| Formula | Theory | Remark | Result |
|---|---|---|---|
| oxygen vacancy containing a single hydrogen atom, amorphous InGaZnO4, 3 K/ps cooling | HSE | a learned potential made the glass; not checked against measurements; leaves out levels buried in the valence band; some of its traps are shallow in r2SCAN, and may ionise in a larger cell | scatter (standard deviation) over sites of the occupied Kohn-Sham defect level, q = -1 0.30 eV |
| oxygen vacancy in amorphous In–Ga–O (In:Ga = 3:1) | HSE06 (relaxed in HSE06) | a learned potential made the glass; probably too shallow; leaves out levels buried in the valence band; some of its traps are shallow in r2SCAN, and may ionise in a larger cell | scatter (standard deviation) over sites of the occupied Kohn-Sham defect level, q = 0 0.27 eV |
| an O vacancy in amorphous In-Zn oxide (In:Zn = 1:1) | HSE | a learned potential made the glass; probably too shallow; leaves out levels buried in the valence band; some of its traps are shallow in r2SCAN, and may ionise in a larger cell | scatter (standard deviation) over sites of the occupied Kohn-Sham defect level, q = 0 0.37 eV |
| substitutional hydrogen on an oxygen site, H_O, in amorphous indium gallium zinc oxide (In:Ga:Zn = 4:1:1) | DD-PBE0 | a learned potential made the glass; not checked against measurements; leaves out levels buried in the valence band; some of its traps are shallow in r2SCAN, and may ionise in a larger cell | scatter (standard deviation) over sites of the occupied Kohn-Sham defect level, q = -1 0.37 eV |
| interstitial H in amorphous In-Zn oxide (In:Zn = 2:1) | r²SCAN | a learned potential made the glass; not checked against measurements; leaves out levels buried in the valence band; some of its traps are shallow in r2SCAN, and may ionise in a larger cell | standard deviation over sites of the filled Kohn-Sham defect level (charge -1, as a hydroxyl beside two trapped electrons) 0.29 eV |
| H interstitial in amorphous In-Ga-Zn-O (In:Ga:Zn = 1:3:6) | HSE06 (relaxed in HSE06) | a learned potential made the glass; not checked against measurements; leaves out levels buried in the valence band; some of its traps are shallow in r2SCAN, and may ionise in a larger cell | standard deviation over sites of the filled Kohn-Sham defect level (charge -1, as a hydroxyl beside two trapped electrons) 0.38 eV |
| substitutional hydrogen on an oxygen site, H_O, in amorphous indium gallium zinc oxide (In:Ga:Zn = 1:4:1) | DD-PBE0 | a learned potential made the glass; not checked against measurements; leaves out levels buried in the valence band; some of its traps are shallow in r2SCAN, and may ionise in a larger cell | scatter (standard deviation) over sites of the occupied Kohn-Sham defect level, q = -1 0.53 eV |
| interstitial H in amorphous Ga2O3 | HSE | a learned potential made the glass; not checked against measurements; leaves out levels buried in the valence band; some of its traps are shallow in r2SCAN, and may ionise in a larger cell | standard deviation over sites of the filled Kohn-Sham defect level (charge -1, as a hydroxyl beside two trapped electrons) 0.51 eV |
| O vacancy with one H inside, in amorphous InGaO (cation ratio In:Ga = 1:5) | HSE | a learned potential made the glass; not checked against measurements; leaves out levels buried in the valence band; some of its traps are shallow in r2SCAN, and may ionise in a larger cell | scatter (standard deviation) over sites of the occupied Kohn-Sham defect level, q = -1 0.40 eV |
| oxygen vacancy in amorphous In–Zn–O (In:Zn = 1:3) | HSE06 (relaxed in HSE06) | a learned potential made the glass; probably too shallow; leaves out levels buried in the valence band; some of its traps are shallow in r2SCAN, and may ionise in a larger cell | scatter (standard deviation) over sites of the occupied Kohn-Sham defect level, q = 0 0.25 eV |
| an O vacancy holding one H in amorphous In-Ga-Zn oxide (In:Ga:Zn = 1:1:4) | r²SCAN | a learned potential made the glass; not checked against measurements; leaves out levels buried in the valence band; some of its traps are shallow in r2SCAN, and may ionise in a larger cell | scatter (standard deviation) over sites of the occupied Kohn-Sham defect level, q = -1 0.31 eV |
| substitutional hydrogen on an oxygen site, H_O, in amorphous indium gallium zinc oxide (In:Ga:Zn = 1:2:1) | HSE | a learned potential made the glass; not checked against measurements; leaves out levels buried in the valence band; some of its traps are shallow in r2SCAN, and may ionise in a larger cell | scatter (standard deviation) over sites of the occupied Kohn-Sham defect level, q = -1 0.40 eV |
| oxygen vacancy (V_O) in amorphous indium gallium zinc oxide with In:Ga:Zn = 2:1:3 | HSE06 (relaxed in HSE06) | a learned potential made the glass; probably too shallow; leaves out levels buried in the valence band; some of its traps are shallow in r2SCAN, and may ionise in a larger cell | scatter (standard deviation) over sites of the occupied Kohn-Sham defect level, q = 0 0.31 eV |
| oxygen vacancy (V_O) in amorphous indium gallium zinc oxide with In:Ga:Zn = 2:3:1 | r²SCAN | a learned potential made the glass; probably too shallow; leaves out levels buried in the valence band; some of its traps are shallow in r2SCAN, and may ionise in a larger cell | scatter (standard deviation) over sites of the occupied Kohn-Sham defect level, q = 0 0.40 eV |
| an O vacancy holding one H in amorphous In-Ga-Zn oxide (In:Ga:Zn = 2:1:2) | HSE06 (relaxed in HSE06) | a learned potential made the glass; not checked against measurements; leaves out levels buried in the valence band; some of its traps are shallow in r2SCAN, and may ionise in a larger cell | scatter (standard deviation) over sites of the occupied Kohn-Sham defect level, q = -1 0.26 eV |
| O vacancy with one H inside, in amorphous GaZnO (cation ratio Ga:Zn = 1:1) | HSE | a learned potential made the glass; not checked against measurements; leaves out levels buried in the valence band; some of its traps are shallow in r2SCAN, and may ionise in a larger cell | scatter (standard deviation) over sites of the occupied Kohn-Sham defect level, q = -1 0.51 eV |